First-principles data

## BaMoP2O8 (C2/m, monoclinic), uniaxial [001] strain of +1%
MACE-MPA-0 (machine-learned potential) results
total energy per atom referenced to zero strain: 0.380 meV atom⁻¹
uniaxial stress (+ tensile, − compressive): 0.826 GPa

## Sn (tin) (Imma, orthorhombic), -4.5% (001) biaxial strain
PBE results
remark: doubtful
total energy per atom referenced to zero strain: 41.85 meV atom⁻¹

## Bi2TeI (R-3m, rhombohedral), (0001) biaxial strain, ε∥ = -3.6%, ε⊥ = 0
PBE+D3(BJ) results
total energy per atom referenced to zero strain: 22.75 meV atom⁻¹
avg. in-plane stress (+ = tension): -2.996 GPa

## Cu3PS4 (Pmn21), +4.5% shear strain between [100] and [001]
PBEsol results
total energy per atom referenced to zero strain: 3.692 meV atom⁻¹
shear stress component: 1.562 GPa

## Cu3Mn (Pmmm, orthorhombic), (001) biaxial strain, ε∥ = +3%, ε⊥ = 0
PET-OMat-S (machine-learned potential) results
remark: doubtful: it relaxed to a cell whose proportions differ from the given one's by over 8%
total energy per atom referenced to zero strain: 16.39 meV atom⁻¹
avg. in-plane stress (+ = tension): 6.662 GPa

## Sr2TiSnO6 (I4/m, tetragonal), under uniaxial strain of +1.6% in the [100] direction, other dimensions fixed
MACE-MPA-0 (machine-learned potential) results
total energy per atom referenced to zero strain: 2.592 meV atom⁻¹
uniaxial stress (+ tensile, − compressive): 3.950 GPa

## ordered Ge0.0625Si0.9375 (Amm2, orthorhombic), -0.8% (010) biaxial strain
GFN1-xTB (tight binding) results
total energy per atom referenced to zero strain: 1.528 meV atom⁻¹
avg. in-plane stress (+ = tension): -1.375 GPa

## Fe5NiO8 (R-3m, rhombohedral), -0.5% (0001) biaxial strain
PET-OMat-S (machine-learned potential) results
remark: not the ground state
total energy per atom referenced to zero strain: 0.451 meV atom⁻¹
avg. in-plane stress (+ = tension): -1.349 GPa